{"formula": "monoclinic PtAu3", "sg": "C2/m, #12", "case": "under biaxial strain of -2.4% in the (001) plane", "xc": "SevenNet-l3i5 (machine-learned potential)", "remark": "without LO-TO splitting", "top zone-centre optical mode [cm^-1]": 143}
{"formula": "monoclinic BiSb3Se4Te2", "sg": "Pm, #6", "xc": "vdW-DF3-opt1", "heat of formation [eV atom⁻¹]": -0.21}
{"formula": "rhombohedral Rb4CdP2", "sg": "R-3m, #166", "xc": "DFT-r2SCAN", "effective mass of electrons [mₑ]": 0.28}
{"formula": "trigonal Cs3NaMoWO8", "sg": "P3m1, #156", "case": "under biaxial strain of -1% in the (0001) plane", "xc": "DFT-PBEsol", "softest optical mode frequency at q = 0 (negative if unstable) [cm^-1]": 32.28, "relative permittivity ε_r (electronic contribution, averaged over directions)": 2.937, "orientationally averaged refractive index in the long-wavelength limit": 1.714, "Δn (n_e − n_o)": 0.037}